Simulation summary

## TaPd2Ge3 (space group Pbam)
r²SCAN results
mass density: 10.12 g/cc
signed distance to the hull of all other phases (positive above): 144 meV per atom
cohesive energy: 4.88 eV per atom
N(E_F): 0.34 per eV per atom

## LaYHfO5 (space group P212121), ISPIN = 1
r2SCAN+rVV10 results
mass density: 7.19 g/cc
cohesive energy: 7.55 eV per atom